Computed values

When the (110) surface of MgLaSi2 (space group I41/amd) (7.6 Å film) is calculated with MACE-MPA-0 (machine-learned potential), the surface energy σ is 1.01 J/m2. We ran r2SCAN meta-GGA on Cl_F (site 1 of 3) in a sheet of In3SeF7 (site fraction 1/21) (remark: doubtful) and found that its E_vac − E_VBM is 7.87 eV.